We ran transition-state theory on r²SCAN+rVV10 on the reaction O-SiH(NMe2)2* + H2O → O-Si(NMe2)2(OH)* + H2 (co-reactant's ligand exchange; following O-H* + SiH(NMe2)3 → O-SiH(NMe2)2* + HNMe2; the grafted Si is bonded to one O of the surface) on (101) surface of α-cristobalite SiO₂ with 4.9 Q³ silanols per nm² (1.63 nm² supercell) (remark: this method missed its lab check on barriers; a higher saddle may lie on the way) and found that its log10 of the first-order rate constant in s⁻¹ for barrier crossing from the adsorbed state at 300 °C is -0.9 and its log10 of the first-order rate constant in s⁻¹ for barrier crossing from the adsorbed state at 400 °C is 0.9.

We ran transition-state theory on r²SCAN+rVV10 on the reaction SnH3* + H* → SnH2* + H2(g) (elimination from an adsorbed fragment; the group's H leaves with the other site's H) at the two atoms of one dimer (Ge-SnH3 and Ge-H) on otherwise H-saturated Ge(001)(2×1) (2.56 nm² surface cell) (remark: not checked against measurements) and found that its lg(k/s⁻¹) at 300 °C is -0.7, its lg(k/s⁻¹) at 400 °C is 1.5 and its lg(k/s⁻¹) at 500 °C is 3.1.